{"compound": "amorphous InGaZnO₄ (a-InGaZnO₄)", "system": "Ga atom (neighbours O at 1.85, 1.85 and 1.87 Å; H at 1.59 Å; nearest metal Ga at 3.03 Å; 1.59 Å from the defect) at an O vacancy holding two H (charge 0; as two H on metals; the missing O was bonded to 1 In and 2 Ga; nearest metals Ga at 2.0 Å, Ga at 2.0 Å, In at 2.4 Å, Zn at 2.9 Å and Zn at 3.0 Å)", "method": "r2SCAN meta-GGA", "remark": "not checked against measurements; a learned potential made the glass; with the core hole its sign may differ", "initial-state Ga 1s binding-energy shift (relative to its element's mean in the defect-free film) [eV]": 0.32, "initial-state Ga 1s binding-energy shift (relative to the same atom without the defect) [eV]": 0.09}
{"compound": "amorphous phase of In-Ga-Zn-O with 1:3:2 cation stoichiometry", "system": "Ga atom (bonded to 4 O; 3.74 Å from the defect) at an O vacancy (charge 0; the missing O was bonded to 2 In, 1 Ga and 1 Zn; nearest metals In at 1.4 Å, Ga at 1.6 Å, In at 2.5 Å, Zn at 2.6 Å and Ga at 3.7 Å)", "method": "r2SCAN meta-GGA", "remark": "not checked against measurements; a learned potential made the glass; with the core hole its sign may differ", "initial-state Ga 1s binding-energy shift (relative to its element's mean in the defect-free film) [eV]": 0.46, "initial-state Ga 1s binding-energy shift (relative to the same atom without the defect) [eV]": 0.12}
{"compound": "amorphous Ga₂O₃ (a-Ga₂O₃)", "system": "Ga atom (neighbours O at 1.90, 1.90, 1.92 and 1.98 Å; H at 1.67 Å; nearest metal Ga at 2.74 Å; 1.67 Å from the defect) at an O vacancy holding two H (charge 0; as two H on metals; the missing O was bonded to 4 Ga; nearest metals Ga at 1.8 Å, Ga at 2.1 Å, Ga at 2.2 Å, Ga at 2.3 Å and Ga at 3.2 Å)", "method": "r2SCAN meta-GGA", "remark": "not checked against measurements; a learned potential made the glass; with the core hole its sign may differ", "initial-state Ga 1s binding-energy shift (relative to its element's mean in the defect-free film) [eV]": -0.01, "initial-state Ga 1s binding-energy shift (relative to the same atom without the defect) [eV]": -0.47}
{"compound": "amorphous phase of In-Ga-Zn-O with 2:1:1 cation stoichiometry", "system": "Ga atom (bonded to 4 O; 3.69 Å from the defect) at interstitial H (charge -1; as H on metal; nearest metals Ga at 1.7 Å, Ga at 1.7 Å, Ga at 2.8 Å, Ga at 3.1 Å and Zn at 3.3 Å)", "method": "r2SCAN meta-GGA", "remark": "not checked against measurements; a learned potential made the glass; usually not the lowest form at this charge; without the cell's charged background, about 0.2 eV higher per unit of positive charge; with the core hole its sign may differ", "initial-state Ga 1s binding-energy shift (relative to its element's mean in the defect-free film) [eV]": 0.05, "initial-state Ga 1s binding-energy shift (relative to the same atom without the defect) [eV]": 0.15}